DFT results

compound, system, theory, remark, isotropic part of the zinc-67 hyperfine coupling [MHz], b(⁶⁷Zn) (hyperfine convention A∥ = a + 2b) [MHz]
wurtzite ZnO, "Li-N pair (LiZn–NO), charge -1, spin 1/2, about C3v symmetry, nucleus: Zn with 4 O at 1.97 to 2.00 Å, 2.99 Å from the atom with the most spin", PBEsol on HSE06 geometries, the isotropic part lacks core polarization, -2.73, 0.25
2H-AlN, "Ga-Zn pair (GaAl–ZnAl), charge 0, spin 1/2, about Cs symmetry, nucleus: Zn with 4 N at 1.96 to 2.21 Å, part of the defect, 2.21 Å from the atom with the most spin", PBEsol on HSE06 geometries, the isotropic part lacks core polarization, -15.0, 8.27